RPBE on r2SCAN geometries run on Ti₅Si₃ (#193), vacancy-mediated migration of indium, on Ti's site, paired with a vacancy of Ti, rich limits set by the pure elements or spontaneous vacancies, ignoring other compounds (remark: the same calculation in r2SCAN missed its lab check; an upper bound; diffusion in real samples may be far faster) finished: activation energy of diffusion with equilibrium vacancies, Ti-rich = 4.89 eV, activation energy of diffusion with equilibrium vacancies, Si-rich = 3.69 eV
optB86b-vdW on r2SCAN geometries run on MoC (#187), vacancy-mediated migration of yttrium, on Mo's site, paired with a vacancy of Mo, rich limits set by the pure elements or spontaneous vacancies, ignoring other compounds (remark: the same calculation in r2SCAN missed its lab check; diffusion in real samples may be far faster) finished: activation energy of diffusion with equilibrium vacancies, Mo-rich = 8.44 eV, activation energy of diffusion with equilibrium vacancies, C-rich = 7.98 eV
PBEsol on r2SCAN geometries run on Ni2Al3 (P-3m1), Hf migration by the vacancy mechanism, on Al's site, paired with a vacancy of Al, rich limits set by the pure elements or spontaneous vacancies, ignoring other compounds (remark: the same calculation in r2SCAN missed its lab check; an upper bound; diffusion in real samples may be far faster) finished: activation energy of diffusion with equilibrium vacancies, Ni-rich = 2.53 eV, activation energy of diffusion with equilibrium vacancies, Al-rich = 3.57 eV
optB86b-vdW on r2SCAN geometries run on HfN (#225), vacancy-mediated migration of rhodium, on Hf's site, paired with a vacancy of Hf, rich limits set by the pure elements or spontaneous vacancies, ignoring other compounds (remark: the same calculation in r2SCAN missed its lab check; diffusion in real samples may be far faster) finished: activation energy of diffusion with equilibrium vacancies, Hf-rich = 4.49 eV, activation energy of diffusion with equilibrium vacancies, N-rich = 2.83 eV
DFT-r2SCAN run on Nb₄N₃ (#139), vacancy-mediated migration of yttrium, on Nb's site, paired with a vacancy of Nb, rich limits set by the pure elements or spontaneous vacancies, ignoring other compounds (remark: this method missed its lab check; diffusion in real samples may be far faster) finished: activation energy of diffusion with equilibrium vacancies, Nb-rich = 5.46 eV, activation energy of diffusion with equilibrium vacancies, N-rich = 3.83 eV
DFT-r2SCAN run on TiC (#225), vacancy-mediated migration of beryllium, on C's site, paired with a vacancy of C, rich limits set by the pure elements or spontaneous vacancies, ignoring other compounds (remark: this method missed its lab check; diffusion in real samples may be far faster) finished: activation energy of diffusion with equilibrium vacancies, Ti-rich = 1.97 eV, activation energy of diffusion with equilibrium vacancies, C-rich = 2.77 eV
PBEsol on r2SCAN geometries run on IrO₂ (#136), vacancy-mediated migration of tantalum, on Ir's site, paired with a vacancy of Ir, rich limits set by the pure elements or spontaneous vacancies, ignoring other compounds (remark: the same calculation in r2SCAN missed its lab check; a lower path may be missing; diffusion in real samples may be far faster) finished: activation energy of diffusion with equilibrium vacancies, Ir-rich = 7.34 eV, activation energy of diffusion with equilibrium vacancies, O-rich = 4.68 eV
RPBE on r2SCAN geometries run on TaC (#225), vacancy-mediated migration of cadmium, on C's site, paired with a vacancy of C, rich limits set by the pure elements or spontaneous vacancies, ignoring other compounds (remark: the same calculation in r2SCAN missed its lab check; diffusion in real samples may be far faster) finished: activation energy of diffusion with equilibrium vacancies, Ta-rich = 2.80 eV, activation energy of diffusion with equilibrium vacancies, C-rich = 3.22 eV
DFT-r2SCAN run on NiSi2 (Fm-3m), Be migration by the vacancy mechanism, on Si's site, paired with a vacancy of Si, rich limits set by the pure elements or spontaneous vacancies, ignoring other compounds (remark: this method missed its lab check; an upper bound; diffusion in real samples may be far faster) finished: activation energy of diffusion with equilibrium vacancies, Ni-rich = 1.68 eV, activation energy of diffusion with equilibrium vacancies, Si-rich = 1.85 eV
optB86b-vdW on r2SCAN geometries run on TiSi₂ (#70), vacancy-mediated migration of yttrium, on Ti's site, paired with a vacancy of Ti, axes a < b < c, rich limits set by the pure elements or spontaneous vacancies, ignoring other compounds (remark: the same calculation in r2SCAN missed its lab check; an upper bound; diffusion in real samples may be far faster) finished: activation energy of diffusion with equilibrium vacancies, Ti-rich = 7.39 eV, activation energy of diffusion with equilibrium vacancies, Si-rich = 5.74 eV
optB86b-vdW on r2SCAN geometries run on HfC (Fm-3m), Pt migration by the vacancy mechanism, on C's site, paired with a vacancy of C, rich limits set by the pure elements or spontaneous vacancies, ignoring other compounds (remark: the same calculation in r2SCAN missed its lab check; diffusion in real samples may be far faster) finished: activation energy of diffusion with equilibrium vacancies, Hf-rich = 3.74 eV, activation energy of diffusion with equilibrium vacancies, C-rich = 5.16 eV
PBEsol on r2SCAN geometries run on ScAl (Pm-3m), Cr migration by the vacancy mechanism, on Al's site, paired with a vacancy of Al, rich limits set by the pure elements or spontaneous vacancies, ignoring other compounds (remark: the same calculation in r2SCAN missed its lab check; the whole cell distorts, so it may depend on the cell's size; an upper bound; diffusion in real samples may be far faster) finished: activation energy of diffusion with equilibrium vacancies, Sc-rich = 3.32 eV, activation energy of diffusion with equilibrium vacancies, Al-rich = 4.25 eV
optB86b-vdW on r2SCAN geometries run on V2N (P-31m), Ca migration by the vacancy mechanism, on V's site, paired with a vacancy of V, rich limits set by the pure elements or spontaneous vacancies, ignoring other compounds (remark: the same calculation in r2SCAN missed its lab check; diffusion in real samples may be far faster) finished: activation energy of diffusion with equilibrium vacancies, V-rich = 4.98 eV, activation energy of diffusion with equilibrium vacancies, N-rich = 3.34 eV
optB86b-vdW on r2SCAN geometries run on TaN (#187), vacancy-mediated migration of zinc, on N's site, paired with a vacancy of N, rich limits set by the pure elements or spontaneous vacancies, ignoring other compounds (remark: the same calculation in r2SCAN missed its lab check; may not be converged with the cell's size; diffusion in real samples may be far faster) finished: activation energy of diffusion with equilibrium vacancies, Ta-rich = 4.91 eV, activation energy of diffusion with equilibrium vacancies, N-rich = 7.58 eV
PBEsol on r2SCAN geometries run on AlV₂C (#194), vacancy-mediated migration of platinum, on Al's site, paired with a vacancy of Al (remark: the same calculation in r2SCAN missed its lab check; diffusion in real samples may be far faster) finished: activation energy of diffusion with equilibrium vacancies, referenced to bulk Al = 3.97 eV
PBEsol on r2SCAN geometries run on MoN (#62), vacancy-mediated migration of indium, on Mo's site, paired with a vacancy of Mo, axes b < c < a, rich limits set by the pure elements or spontaneous vacancies, ignoring other compounds (remark: the same calculation in r2SCAN missed its lab check; the perfect host can distort, which makes this less sure; a structure wasn't relaxed in its final electronic state; diffusion in real samples may be far faster) finished: activation energy of diffusion with equilibrium vacancies, Mo-rich = 3.75 eV, activation energy of diffusion with equilibrium vacancies, N-rich = 2.68 eV
RPBE on r2SCAN geometries run on AlMo₃ (#223), vacancy-mediated migration of silicon, starting from Si on Mo's site and a vacancy of Mo, whose lowest pair has Si moved to Al's site, rich limits set by the pure elements or spontaneous vacancies, ignoring other compounds (remark: the same calculation in r2SCAN missed its lab check; an upper bound; diffusion in real samples may be far faster) finished: activation energy of diffusion with equilibrium vacancies, Mo-rich = 4.52 eV, activation energy of diffusion with equilibrium vacancies, Al-rich = 4.21 eV
DFT-r2SCAN run on Ni₃Si (#221), vacancy-mediated migration of molybdenum, on Ni's site, paired with a vacancy of Ni, rich limits set by the pure elements or spontaneous vacancies, ignoring other compounds (remark: this method missed its lab check; an upper bound; diffusion in real samples may be far faster) finished: activation energy of diffusion with equilibrium vacancies, Ni-rich = 2.38 eV, activation energy of diffusion with equilibrium vacancies, Si-rich = 1.80 eV
RPBE on r2SCAN geometries run on Zr (#194), vacancy-mediated migration of iron, on Zr's site, paired with a vacancy of Zr (remark: the same calculation in r2SCAN missed its lab check on differences between solutes) finished: Q with thermal equilibrium vacancies = 2.68 eV, activation energy for diffusion with a frozen-in vacancy concentration = 0.63 eV
DFT-r2SCAN run on IrSi (Pnma), W migration by the vacancy mechanism, on Ir's site, paired with a vacancy of Ir, axes b < a < c, rich limits set by the pure elements or spontaneous vacancies, ignoring other compounds (remark: this method missed its lab check; a lower path may be missing; diffusion in real samples may be far faster) finished: activation energy of diffusion with equilibrium vacancies, Ir-rich = 4.78 eV, activation energy of diffusion with equilibrium vacancies, Si-rich = 3.32 eV
RPBE on r2SCAN geometries run on Al₂Au (#225), vacancy-mediated migration of antimony, on Al's site, paired with a vacancy of Al, rich limits set by the pure elements or spontaneous vacancies, ignoring other compounds (remark: the same calculation in r2SCAN missed its lab check; diffusion in real samples may be far faster) finished: activation energy of diffusion with equilibrium vacancies, Au-rich = 1.28 eV, activation energy of diffusion with equilibrium vacancies, Al-rich = 1.90 eV
optB86b-vdW on r2SCAN geometries run on Hf (#194), vacancy-mediated migration of iron, on Hf's site, paired with a vacancy of Hf (remark: the same calculation in r2SCAN missed its lab check on differences between solutes) finished: Q with thermal equilibrium vacancies = 2.93 eV, activation energy for diffusion with a frozen-in vacancy concentration = 0.61 eV
RPBE on r2SCAN geometries run on AlOs (#221), vacancy-mediated migration of cobalt, on Al's site, paired with a vacancy of Al, rich limits set by the pure elements or spontaneous vacancies, ignoring other compounds (remark: the same calculation in r2SCAN missed its lab check; an upper bound; diffusion in real samples may be far faster) finished: activation energy of diffusion with equilibrium vacancies, Os-rich = 5.50 eV, activation energy of diffusion with equilibrium vacancies, Al-rich = 6.23 eV
optB86b-vdW on r2SCAN geometries run on Mo₂C (#60), vacancy-mediated migration of antimony, on Mo's site, paired with a vacancy of Mo, axes a < c < b, rich limits set by the pure elements or spontaneous vacancies, ignoring other compounds (remark: the same calculation in r2SCAN missed its lab check; diffusion in real samples may be far faster) finished: activation energy of diffusion with equilibrium vacancies, Mo-rich = 4.81 eV, activation energy of diffusion with equilibrium vacancies, C-rich = 4.53 eV
RPBE on r2SCAN geometries run on TiRu (#221), vacancy-mediated migration of gallium, on Ru's site, paired with a vacancy of Ru, rich limits set by the pure elements or spontaneous vacancies, ignoring other compounds (remark: the same calculation in r2SCAN missed its lab check; an upper bound; diffusion in real samples may be far faster) finished: activation energy of diffusion with equilibrium vacancies, Ru-rich = 6.33 eV, activation energy of diffusion with equilibrium vacancies, Ti-rich = 4.85 eV
DFT-r2SCAN run on MoSi₂ (#139), vacancy-mediated migration of zirconium, on Mo's site, paired with a vacancy of Mo, rich limits set by the pure elements or spontaneous vacancies, ignoring other compounds (remark: this method missed its lab check; may not be converged with the cell's size; an upper bound; diffusion in real samples may be far faster) finished: activation energy of diffusion with equilibrium vacancies, Mo-rich = 10.02 eV, activation energy of diffusion with equilibrium vacancies, Si-rich = 8.61 eV
PBEsol on r2SCAN geometries run on Ta (Im-3m), Y migration by the vacancy mechanism, on Ta's site, paired with a vacancy of Ta (remark: the same calculation in r2SCAN missed its lab check on differences between solutes; may not be converged with the cell's size) finished: Q with thermal equilibrium vacancies = 3.24 eV, activation energy for diffusion with a frozen-in vacancy concentration = -0.04 eV
optB86b-vdW on r2SCAN geometries run on Ti (#194), vacancy-mediated migration of iridium, on Ti's site, paired with a vacancy of Ti (remark: the same calculation in r2SCAN missed its lab check on differences between solutes; a lower path may be missing) finished: Q with thermal equilibrium vacancies = 2.78 eV, activation energy for diffusion with a frozen-in vacancy concentration = 0.60 eV
optB86b-vdW on r2SCAN geometries run on Ti₂N (#136), vacancy-mediated migration of hafnium, on Ti's site, paired with a vacancy of Ti, rich limits set by the pure elements or spontaneous vacancies, ignoring other compounds (remark: the same calculation in r2SCAN missed its lab check; diffusion in real samples may be far faster) finished: activation energy of diffusion with equilibrium vacancies, Ti-rich = 6.08 eV, activation energy of diffusion with equilibrium vacancies, N-rich = 3.91 eV
optB86b-vdW on r2SCAN geometries run on Al₂Cu (#140), vacancy-mediated migration of rhenium, on Al's site, paired with a vacancy of Al, rich limits set by the pure elements or spontaneous vacancies, ignoring other compounds (remark: the same calculation in r2SCAN missed its lab check; diffusion in real samples may be far faster) finished: activation energy of diffusion with equilibrium vacancies, Cu-rich = 2.13 eV, activation energy of diffusion with equilibrium vacancies, Al-rich = 2.37 eV
RPBE on r2SCAN geometries run on Al₃Ru₂ (#139), vacancy-mediated migration of silicon, starting from Si on Ru's site and a vacancy of Ru, whose lowest pair has Si moved to Al's site, rich limits set by the pure elements or spontaneous vacancies, ignoring other compounds (remark: the same calculation in r2SCAN missed its lab check; may not be converged with the cell's size; an upper bound; diffusion in real samples may be far faster) finished: activation energy of diffusion with equilibrium vacancies, Ru-rich = 4.19 eV, activation energy of diffusion with equilibrium vacancies, Al-rich = 2.50 eV
DFT-r2SCAN run on MoP (#187), vacancy-mediated migration of potassium, on Mo's site, paired with a vacancy of Mo, rich limits set by the pure elements or spontaneous vacancies, ignoring other compounds (remark: this method missed its lab check; a structure wasn't relaxed in its final electronic state; an upper bound; diffusion in real samples may be far faster) finished: activation energy of diffusion with equilibrium vacancies, Mo-rich = 5.86 eV, activation energy of diffusion with equilibrium vacancies, P-rich = 4.44 eV